Calculations on CB electrons in La3InO6 (Cmc2_1) with r²SCAN + spin-orbit coupling yield a Seebeck coefficient (1e+18 cm⁻³ doping, 600 K) of -514 uV/K, a Seebeck coefficient (1e+19 cm⁻³ doping, 600 K) of -318 uV/K, a Seebeck coefficient (1e+20 cm⁻³ doping, 600 K) of -140 uV/K and a Seebeck coefficient (1e+21 cm⁻³ doping, 600 K) of -33 uV/K.